r2SCAN+D3(BJ)-ATM gives AcLuTe3 (space group Cmcm) an enthalpy of formation of -1.77 eV/atom. HSE06 hybrid DFT predicts that SnCGeSi5 (space group Pmm2) ([001]–[010] shear strain: +4.5%) has a lowest optical phonon frequency at Γ (imaginary shown as negative) of 72.96 cm^-1. GFN1-xTB (tight binding) gives B5N4P (space group Imm2) a lowest optical phonon frequency at Γ (imaginary shown as negative) of 287.8 cm^-1. DFT (PBEsol) gives stannite Cu2ZnSiTe4 ((100) biaxial strain, ε = -1.2%) (remark: without LO-TO splitting) a top zone-centre optical mode of 348 cm^-1. r2SCAN meta-GGA gives La2LuAlO6 (space group R-3) a mean atomic volume of 12.7 Å³/atom. PET-OMAD-S (machine-learned potential) predicts that Y3Lu3WO12 (space group R3) has a mean atomic volume of 13.1 Å³/atom. DFT-LDA gives Zr4AlSiN2 (space group P-6m2) (remark: doubtful: it includes the strain energy of another functional's geometry) an enthalpy of formation of -1.48 eV/atom. r2SCAN meta-GGA gives ScZrRuAu (space group P4mm) (fixed ScZrRuRh cell) a D(E) averaged from about 0.2 eV below to about 0.2 eV above E_F of 0.601 states/eV per atom, a Drude ħω_p (rms average over x, y and z) of 5.027 eV, an in-plane Drude plasma frequency of 4.731 eV, a free-carrier plasma energy in the c direction of 5.571 eV, a direction-averaged resistivity scaling figure of merit (ρ_0λ) of 10.82 10⁻¹⁶ Ω m² and a basal-plane resistivity scaling figure of merit (ρ_0λ) of 12.09 10⁻¹⁶ Ω m². DFT (PBEsol) predicts that Hf3Si2 (space group P4/mbm) (remark: without LO-TO splitting) has a top zone-centre optical mode of 420 cm^-1. HSE06 hybrid DFT gives RuRh3 (space group Pm-3m) a D(E) averaged from about 0.4 eV below to about 0.4 eV above E_F of 0.881 states/eV per atom. HSE06+D3 predicts that BiF3 (space group Cmcm) has a computed energy gap of 6.40 eV. SevenNet-l3i5 (machine-learned potential) predicts that Ta2CoAl3 (space group R-3m) (+0.5% axial strain in the [11-20] direction) has a mean atomic volume of 14.7 Å³/atom. DFT (PBEsol) gives NaLi3Te2 (space group P-4m2) a C13 of 16.03 GPa, a C33 of 43.45 GPa, a C44 of 12.89 GPa, a Poisson's ratio (Hill) of 0.268, a speed of sound (longitudinal, polycrystalline) of 3.611 km/s and a polycrystalline transverse sound velocity of 2.032 km/s. MACE-MPA-0 (machine-learned potential) gives Ta4GaC2As (space group P-6m2) an enthalpy of formation of -0.56 eV/atom. optPBE-vdW predicts that SOF2 (space group P1) (remark: without LO-TO splitting) has a top zone-centre optical mode of 1216 cm^-1. r2SCAN+D3(BJ) gives InSbTe3 (space group R3m) ([1-100]–[0001] shear strain: +4.5%) (remark: without LO-TO splitting) a top zone-centre optical mode of 170 cm^-1.